Nb3WSe8 in #8, sheet, 2-layer-thick film
functional: rVV10
electron work function: 5.6 eV

LaCo4B4 in #86, (001)-oriented surface, 5.6 Å thick film
functional: WC
electron work function: 3.8 eV

Mg6RhAg in #139, (100)-oriented surface, 11.4 Å thick film
functional: rev-vdW-DF2
electron work function: 4.1 eV

PdNi2B in #63, (001)-oriented surface, 13.3 Å thick film
functional: r2SCAN+rVV10
electron work function: 4.2 eV

MnPd3Al4 in #123, (110)-oriented surface, 6.3 Å thick film
functional: GGA-PBEsol
electron work function: 4.8 eV

OsAl, (110) film, ~11 Å thick, outermost Os replaced by Fe
functional: HSE
remark: doubtful: the cells may be in different spin or electronic states, so their differences needn't come from the stated change
electron work function: 4.9 eV

La8AuZn2 in #12, (110)-oriented surface, 10.0 Å thick film
functional: GGA-PBEsol
electron work function: 2.8 eV

MoPt5Cu4 in P4/mmm, (101) surface, 5.4 Å film
functional: HSE
electron work function: 5.0 eV

SrCu3 in #166, (11-20)-oriented surface, 8.3 Å thick film
functional: GGA-PBEsol
electron work function: 3.5 eV

Ta5Mo in #164, (10-10)-oriented surface, 12.0 Å thick film
functional: GGA-PBEsol
electron work function: 3.9 eV

HfN in P63/mmc, (10-10) surface, 10.8 Å film
functional: vdW-DF-cx
electron work function: 3.2 eV
experimental value: HfN (Fm-3m): work function = 3.7 eV

MnAu3, (0001) film, ~9 Å thick, outermost Au replaced by Pd
functional: GGA-PBEsol
electron work function: 4.9 eV

GeSiC in #119, (100)-oriented surface, 10.0 Å thick film
functional: GGA-PBEsol
remark: doubtful
electron work function: 4.5 eV

TaMnPt2 in #139, (100)-oriented surface, 3.9 Å thick film
functional: PBEsol+SOC
electron work function: 4.8 eV

Cr4Al, (110) film, about 9 Å thick ({310} on the underlying cubic axes), with Mo for the outermost Cr
functional: SOGGA
electron work function: 3.6 eV

Y3Pt in Pnma, (001) surface, 6.4 Å film
functional: HISS
remark: doubtful
electron work function: 3.5 eV